When Ag1 Br4 Cu2 Tl1 (I222, No. 23) is calculated with hybrid DFT (HSE06), the calculated min. direct gap is 3.67 eV, the bandgap calculated with spin–orbit coupling (SOC) is 2.94 eV and the calculated smallest direct gap including spin–orbit coupling (SOC) is 3.01 eV.

We ran hybrid DFT (HSE06) on At2 Br1 Rb3 (Immm, No. 71) and found that its calculated min. direct gap is 4.07 eV, its bandgap calculated with spin–orbit coupling (SOC) is 3.24 eV and its calculated smallest direct gap including spin–orbit coupling (SOC) is 3.24 eV.

We ran hybrid DFT (HSE06) on Li3 S8 Sc3 Si1 (R3̄m, No. 166) and found that its calculated min. direct gap is 1.61 eV and its bandgap calculated with spin–orbit coupling (SOC) is 1.58 eV.

When Mn6 Na1 O24 P7 (P2₁/m, No. 11) is calculated with hybrid DFT (HSE06), the calculated min. direct gap is 5.26 eV.

We ran r2SCAN+U on Cl2 F1 Rb1 V1 (P4/mmm, No. 123) and found that its calculated min. direct gap is 2.70 eV.

We ran hybrid DFT (HSE06) on Cu1 F1 Li2 O2 (C2/m, No. 12) and found that its calculated min. direct gap is 2.92 eV and its bandgap calculated with spin–orbit coupling (SOC) is 2.50 eV.

When Li2EuSiSe4 (I-42m) is calculated with hybrid DFT (HSE06), the calculated min. direct gap is 2.52 eV.

When rhombohedral cesium lead fluoride is calculated with hybrid DFT (HSE06), the calculated min. direct gap is 4.78 eV, the bandgap calculated with spin–orbit coupling (SOC) is 3.74 eV and the calculated smallest direct gap including spin–orbit coupling (SOC) is 3.77 eV.

When Fe2 O5 P1 (C2/c, No. 15) is calculated with hybrid DFT (HSE06), the calculated min. direct gap is 0.97 eV.

When C₈H₇NO₂ (P2₁, No. 4) is calculated with r2SCAN+rVV10, the calculated min. direct gap is 2.85 eV.

When Al1 F6 K1 Mg1 (Imma, No. 74) is calculated with hybrid DFT (HSE06), the calculated min. direct gap is 8.94 eV and the bandgap calculated with spin–orbit coupling (SOC) is 8.72 eV.

When Na1 Se3 Y1 Zn1 (P2₁/m, No. 11) is calculated with hybrid DFT (HSE06), the calculated min. direct gap is 2.82 eV, the bandgap calculated with spin–orbit coupling (SOC) is 2.71 eV and the calculated smallest direct gap including spin–orbit coupling (SOC) is 2.71 eV.

When H9 K1 Rb1 Re1 (Pnma, No. 62) is calculated with hybrid DFT (HSE06), the calculated min. direct gap is 6.31 eV, the bandgap calculated with spin–orbit coupling (SOC) is 6.17 eV and the calculated smallest direct gap including spin–orbit coupling (SOC) is 6.19 eV.

We ran hybrid DFT (HSE06) on Cd1 F2 O2 Pb2 (C2/m, No. 12) and found that its calculated min. direct gap is 3.45 eV, its bandgap calculated with spin–orbit coupling (SOC) is 3.20 eV and its calculated smallest direct gap including spin–orbit coupling (SOC) is 3.35 eV.

We ran hybrid DFT (HSE06) on Br8 Co2 Cs1 Tl1 (P1̄, No. 2) and found that its calculated min. direct gap is 1.71 eV and its bandgap calculated with spin–orbit coupling (SOC) is 1.69 eV.

We ran hybrid DFT (HSE06) on Cd2SnSiAs4 (I-4) and found that its calculated min. direct gap is 0.92 eV, its bandgap calculated with spin–orbit coupling (SOC) is 0.83 eV and its calculated smallest direct gap including spin–orbit coupling (SOC) is 0.83 eV.

We ran hybrid DFT (HSE06) on V3O6(AsO4) (P-4m2) and found that its calculated min. direct gap is 3.03 eV and its bandgap calculated with spin–orbit coupling (SOC) is 3.03 eV.

When C₈H₁₅ClN₂O (P1̄, No. 2) is calculated with hybrid DFT (HSE06), the calculated min. direct gap is 5.42 eV and the bandgap calculated with spin–orbit coupling (SOC) is 5.36 eV.

When Ir1 P2 Si3 (P1, No. 1) is calculated with DFT (r2SCAN), the calculated min. direct gap is 1.04 eV and the bandgap calculated with spin–orbit coupling (SOC) is 0.63 eV.

We ran hybrid DFT (HSE06) on Al1 H8 K1 N4 (C222₁, No. 20) and found that its calculated min. direct gap is 4.63 eV and its bandgap calculated with spin–orbit coupling (SOC) is 4.43 eV.

When Cs4 Na1 Rb1 Sb2 (P6̄m2, No. 187) is calculated with r2SCAN+rVV10, the calculated min. direct gap is 0.64 eV and the bandgap calculated with spin–orbit coupling (SOC) is 0.32 eV.

We ran hybrid DFT (HSE06) on BaPb2P2 (R-3m) and found that its calculated min. direct gap is 0.40 eV, its bandgap calculated with spin–orbit coupling (SOC) is 0.19 eV and its calculated smallest direct gap including spin–orbit coupling (SOC) is 0.19 eV.

We ran hybrid DFT (HSE06) on Mn1 Ni1 Se3 Sn1 (P2₁/m, No. 11) and found that its calculated min. direct gap is 0.57 eV.

When Ca1 Cl1 Eu1 N1 (R3m, No. 160) is calculated with DFT (r2SCAN), the calculated min. direct gap is 0.14 eV.

We ran r2SCAN+U on Ba1 F5 Ni1 (P2₁2₁2₁, No. 19) and found that its calculated min. direct gap is 1.36 eV.

When Gd1 O8 P2 Tm1 (I4̄m2, No. 119) is calculated with hybrid DFT (HSE06) (remark: 4f levels left out), the calculated min. direct gap is 7.91 eV.

When Ac1 O6 Sb1 Sn1 (P3̄1c, No. 163) is calculated with hybrid DFT (HSE06), the calculated min. direct gap is 4.85 eV, the bandgap calculated with spin–orbit coupling (SOC) is 4.73 eV and the calculated smallest direct gap including spin–orbit coupling (SOC) is 4.73 eV.

We ran r2SCAN+rVV10 on AgPI3 (P-1) and found that its calculated min. direct gap is 1.59 eV and its bandgap calculated with spin–orbit coupling (SOC) is 1.42 eV.

We ran hybrid DFT (HSE06) on Gd1 Mg1 Rb1 Se3 (Cmcm, No. 63) and found that its calculated min. direct gap is 3.40 eV.

When Ag2 Br2 Cl1 Rb1 (P2₁/m, No. 11) is calculated with hybrid DFT (HSE06), the calculated min. direct gap is 3.04 eV and the bandgap calculated with spin–orbit coupling (SOC) is 2.94 eV.

We ran hybrid DFT (HSE06) on Au1 La1 O1 Se1 (Cmme, No. 67) and found that its calculated min. direct gap is 1.86 eV, its bandgap calculated with spin–orbit coupling (SOC) is 1.45 eV and its calculated smallest direct gap including spin–orbit coupling (SOC) is 1.72 eV.

We ran hybrid DFT (HSE06) on C₂₄H₁₂Br₂F₈N₆O₂ (P1̄, No. 2) and found that its calculated min. direct gap is 2.99 eV and its bandgap calculated with spin–orbit coupling (SOC) is 2.99 eV.